Computed values

At the DFT (r2SCAN) level, Sc6NiGe2 (space group P-62m) shows a R(450 nm) of 46 %, a R(550 nm) of 44 %, a R(633 nm) of 40 % and a R(650 nm) of 43 %. At the DFT (r2SCAN) level, ScSe (space group P63/mmc, no. 194) shows a R(450 nm) of 11 %, a R(550 nm) of 57 %, a R(633 nm) of 63 % and a R(650 nm) of 64 %. At the DFT (r2SCAN) level, Zn15Au2Sc2 (space group R-3m, no. 166) shows a R(450 nm) of 57 %, a R(550 nm) of 54 %, a R(633 nm) of 55 % and a R(650 nm) of 55 %. According to DFT (r2SCAN), Ga5CoCa (space group P4/mmm, no. 123) has a R(450 nm) of 66 %, a R(550 nm) of 64 %, a R(633 nm) of 57 % and a R(650 nm) of 57 %. At the DFT (r2SCAN) level, ZnIr2Sc (space group P4/mmm, no. 123) shows a R(450 nm) of 44 %, a R(550 nm) of 52 %, a R(633 nm) of 62 % and a R(650 nm) of 62 %. At the DFT (r2SCAN) level, Bi2ZnPd7As2 (space group C2/m, no. 12) shows a R(450 nm) of 62 %, a R(550 nm) of 65 %, a R(633 nm) of 70 % and a R(650 nm) of 70 %. According to r²SCAN+rVV10, BiGa4Sb2Te (space group I-42m, no. 121) has a R(450 nm) of 43 %, a R(550 nm) of 38 %, a R(633 nm) of 34 % and a R(650 nm) of 34 %. At the DFT (r2SCAN) level, LaCuGa2Si (space group Imm2) shows a R(450 nm) of 57 %, a R(550 nm) of 57 %, a R(633 nm) of 55 % and a R(650 nm) of 55 %. At the DFT (r2SCAN) level, RhNi2Mo (space group Pnma, no. 62) shows a R(450 nm) of 70 %, a R(550 nm) of 66 %, a R(633 nm) of 65 % and a R(650 nm) of 65 %. At the DFT (r2SCAN) level, Fe4Ni (space group Fmmm) shows a R(450 nm) of 52 %, a R(550 nm) of 54 %, a R(633 nm) of 56 % and a R(650 nm) of 56 %. At the DFT (r2SCAN) level, Sc4IrAu3 (space group P4/mmm) shows a R(450 nm) of 28 %, a R(550 nm) of 32 %, a R(633 nm) of 51 % and a R(650 nm) of 54 %. According to DFT (r2SCAN), Ti3MgSr4O12 (space group Im-3m, no. 229) has a R(450 nm) of 13 %, a R(550 nm) of 10 %, a R(633 nm) of 7 % and a R(650 nm) of 7 %.